Simulation summary

| Crystal | Theory | Remark | Calculated electronic band gap taking tail states into account [eV] |
|---|---|---|---|
| amorphous silicon magnesium yttrium titanium oxynitride (Si0.56Mg0.2Y0.16Ti0.08O1.316N0.269) | HSE | a learned potential made the glass | 3.99 |